Simulation summary

As measured, KPt4Si4 (tetragonal, I4/mcm) has a density of 9.34 g/cm³ (directly measured, not X-ray density). Within r2SCAN meta-GGA, KPt4Si4 in #97 is found to have a density of 9.36 g/cm³, an energy above competing phases of 200 meV/atom, a cohesive energy of 5.24 eV/atom and a states at Fermi level of 0.32 per eV per atom.

Zn9O8(OH)F in #4 was studied in HSE06+D3, where its volume equals 11.4 Å³/atom.